With SOGGA, we obtain for arsenic replacing sulfur in ordered WS0.5Se0.5Te (P3m1, no. 156) (1 in 4) (remark: doubtful: it includes the strain energy of another functional's geometry) a substitutional energy of 1.54 eV.

With DFT-r2SCAN, we obtain for zirconium replacing tantalum (site 1 of 2) in TaRh (Pmma, no. 51) (1 in 12) a substitutional energy of -0.23 eV.

With DFT-HSE06, we obtain for palladium replacing copper (site 1 of 2) in kesterite Cu2ZnGeS4 (1 in 8) (remark: doubtful: it includes the strain energy of another functional's geometry) a substitutional energy of 1.32 eV.

Calculations on titanium replacing yttrium in YZn6Ga2 (P4/mmm, no. 123) (1 in 4) with DFT-HSE06 yield a substitutional energy of 2.43 eV.

Calculations on niobium replacing silver (site 2 of 2) in Ag3AsS4 (Pmn2_1, no. 31) (1 in 12) with PET-OMAD-S (machine-learned potential) yield a substitutional energy of -1.68 eV.

Calculations on zinc replacing gold in Y6AuAg5 (P2/m, no. 10) (1 in 4) with SOGGA (remark: doubtful: it includes the strain energy of another functional's geometry) yield a substitutional energy of 1.02 eV.

Calculations on bismuth replacing sulfur (site 1 of 2) in SrCa5S6 (C2/m, no. 12) (1 in 18) with PET-OMat-S (machine-learned potential) yield a substitutional energy of 4.57 eV.

With DFT-HSE06, we obtain for indium replacing magnesium in MgSn2 (R32, no. 155) (1 in 8) (remark: doubtful: it includes the strain energy of another functional's geometry) a substitutional energy of 0.19 eV.

With DFT-PBEsol, we obtain for strontium replacing lutetium in LuIr3B2 (P6/mmm, no. 191) (1 in 6) a substitutional energy of 1.35 eV.

Calculations on tungsten replacing palladium in B2 PdAl (Pm-3m, no. 221) (1 in 16) with DFT-HSE06 (remark: doubtful) yield a substitutional energy of 2.68 eV.

With r2SCAN+D3(BJ)-ATM, we obtain for sulfur replacing oxygen (6-fold site) in CsNaTiO3 (Cmcm, no. 63) (1 in 18) (remark: doubtful: it relaxed to a cell whose proportions differ from the given one's by over 8%) a substitutional energy of 2.94 eV.

With SevenNet-l3i5 (machine-learned potential), we obtain for Sb substituting for Se (site 1 of 3) in La3AgSiSe7 (P63) (1 in 28) a substitutional energy of 2.02 eV.

With OFR2, we obtain for cadmium replacing indium in InBiO2 (R-3m, no. 166) (1 in 7) (remark: doubtful: it includes the strain energy of another functional's geometry) a substitutional energy of 1.06 eV.

With TM, we obtain for lead replacing indium (11-fold site) in BaAu4In6 (P-6m2, no. 187) (1 in 18) (remark: doubtful: it includes the strain energy of another functional's geometry) a substitutional energy of 0.63 eV.

Calculations on nitrogen replacing oxygen (next to 4 Lu) in Lu2Ir2O7 (Fd-3m, no. 227) (1 in 28) with vdW-DF (remark: doubtful: it includes the strain energy of another functional's geometry) yield a substitutional energy of 4.66 eV.

Calculations on Sc substituting for Au in δ-AuSn (P63/mmc) (1 in 16) with DFT-PBEsol (remark: doubtful) yield a substitutional energy of -0.27 eV.